Crystal  Symmetry  Functional  Unscreened free-electron (Drude) plasma energy [eV]  Smallest eigenvalue of the unscreened plasma frequency tensor [eV]  −ε′/ε″ (633 nm)  Solar absorptance αs (opaque) [%]  Visible light transmission (VLT) through a 10 nm film [%]  Bandwidth of hyperbolic dispersion [eV]
Rh4Pt5Cu  P4/mmm  DFT (r2SCAN)  6.14  5.16  0.99  20  15  0.00